r2SCAN+rVV10 gives KNbO3 (perovskite) ((110) epitaxial film, -2% in-plane biaxial strain, Amm2 (No. 38)) (remark: not checked against measurements) a strain-induced energy change ΔE from the zero-stress state of 40.7 meV per formula unit and a mean of the two in-plane principal stresses (tension taken as positive) of -5.8 GPa.

DFT-PBEsol gives the RP-type layered perovskite Ca4Ti3O10 (film orientation: (001), biaxial strain: 0%, SG: P21/c) (remark: not checked against measurements; the Ruddlesden-Popper cell can't hold tilts that may lower it) a strain-induced energy change ΔE from the zero-stress state of 6.9 meV per formula unit and a mean of the two in-plane principal stresses (tension taken as positive) of 0.0 GPa.